Simulation summary

Formula; Symmetry; Functional; Result
CaCu4Ga; Cmmm; r2SCAN meta-GGA; "elastic constant (C44) 39.5 GPa; elastic constant (C55) 53.3 GPa; elastic constant (C66) 39.5 GPa"
CaLaMgTaO6; Pc; r2SCAN meta-GGA; "elastic constant (C11) 276 GPa; elastic constant (C12) 101 GPa; elastic constant (C13) 107 GPa; elastic constant (C22) 244 GPa; elastic constant (C23) 98.3 GPa; elastic constant (C33) 253 GPa"
Sc4AsS4; I4/m; r2SCAN meta-GGA; "elastic constant (C11) 161 GPa; elastic constant (C12) 26.9 GPa; elastic constant (C13) 36.9 GPa; elastic constant (C33) 193 GPa; elastic constant (C44) 44.8 GPa; elastic constant (C66) 49.6 GPa"
orthorhombic Mg3Rh3In2; Pmmm; r2SCAN meta-GGA; "elastic constant (C44) 73.6 GPa; elastic constant (C55) 82.3 GPa; elastic constant (C66) 60.4 GPa"
monoclinic Ba2SrF8; C2/m; r2SCAN meta-GGA; "elastic constant (C44) 35.3 GPa; elastic constant (C55) 29.6 GPa; elastic constant (C66) 20.3 GPa; elastic constant (C15) 2.8 GPa; elastic constant (C25) -9.2 GPa; elastic constant (C35) 11.3 GPa"
tetragonal MgFe3Cr8O16; P-4m2; r²SCAN+U; "elastic constant (C11) 296 GPa; elastic constant (C12) 113 GPa; elastic constant (C13) 157 GPa; elastic constant (C33) 281 GPa; elastic constant (C44) 90.7 GPa; elastic constant (C66) 39.7 GPa"
CaMg5Au6; P2/m; r2SCAN meta-GGA; elastic constant (C46) 0.6 GPa
SrLa4Pt4; I4/m; r2SCAN meta-GGA; elastic constant (C16) 6.7 GPa